Formula	Symmetry	Case	Method	Remark	Result
Ta2Si	I4/mcm	Ta–vacancy pair on the Si sublattice	RPBE	not checked against measurements	association energy (Si vacancy and Ta on Si's site, energy released on pairing) 0.86 eV
Cu2Al3	P-3m1	Cu–vacancy pair on the Al sublattice	RPBE	not checked against measurements; its lowest form is Cu vacancy plus 2 × Cu on Al's site	association energy (Cu vacancy and 2 × Cu on Al's site, energy released on pairing) 0.29 eV
ScSi	Cmcm	Sc-Si divacancy	r2SCAN meta-GGA	not checked against measurements; uses lower magnetic states in which it wasn't relaxed	association energy (Si vacancy and Sc vacancy, energy released on pairing) 0.83 eV
NiAl	Pm-3m	V_Al	DFT (PBEsol)	not checked against measurements; its lowest form is Ni vacancy plus Ni on Al's site	association energy (Ni vacancy and Ni on Al's site, energy released on pairing) 0.07 eV
vacancy of S beside a vacancy of S across the layer in free-standing monolayer 2H-MoS2	-	-	rev-vdW-DF2	not checked against measurements	association energy (neutral defects, energy released on pairing) 0.08 eV
Ru2Si	Pnma	Ru–vacancy pair on the Si sublattice	RPBE	not checked against measurements; its lowest form is Ru vacancy plus 2 × Ru on Si's site	association energy (Ru vacancy and 2 × Ru on Si's site, energy released on pairing) 0.42 eV
vacancy of S beside a vacancy of S across the layer in free-standing monolayer 2H-WS2	-	-	HSE06 hybrid DFT	not checked against measurements	association energy (neutral defects, energy released on pairing) 0.17 eV
Re on Mo's site beside an adatom of H in free-standing monolayer 2H-MoTe2	-	-	rev-vdW-DF2	the same atoms are lower as another defect; not checked against measurements	association energy (neutral defects, energy released on pairing) 0.16 eV
Al2Ti	Cmmm	Al–vacancy pair on the Ti sublattice, in the setting with a < b	r2SCAN meta-GGA	not checked against measurements; uses lower magnetic states in which it wasn't relaxed	association energy (Ti vacancy and Al on Ti's site, energy released on pairing) 0.14 eV
germanium substituting for boron next to an adsorbed hydrogen atom in suspended monolayer h-BN	-	-	HSE06 hybrid DFT	depends on the cell's size; not checked against measurements	association energy (neutral defects, energy released on pairing) 3.59 eV
a vacancy of Pt beside a vacancy of Se in free-standing monolayer 1T-PtSe2	-	-	rev-vdW-DF2	depends on the cell's size; not checked against measurements	association energy (neutral defects, energy released on pairing) 0.94 eV
Mo on W's site beside an adatom of H in free-standing monolayer 2H-WSe2	-	-	rev-vdW-DF2	the same atoms are lower as another defect; not checked against measurements	association energy (neutral defects, energy released on pairing) 0.13 eV
ScAl	Pm-3m	Al–vacancy pair on the Sc sublattice	DFT (PBEsol)	not checked against measurements	association energy (Sc vacancy and Al on Sc's site, energy released on pairing) 0.24 eV
a vacancy of O beside a vacancy of O in the same plane in free-standing monolayer SnO	-	-	r2SCAN+rVV10	not checked against measurements	association energy (neutral defects, energy released on pairing) 0.58 eV
Al3Ni	Pnma	Al on Ni's site paired with one Ni vacancy	r2SCAN meta-GGA	not checked against measurements	association energy (Ni vacancy and Al on Ni's site, energy released on pairing) 0.09 eV
CuAl2	I4/mcm	Cu–Al vacancy pair	RPBE	not checked against measurements	association energy (Al vacancy and Cu vacancy, energy released on pairing) 0.05 eV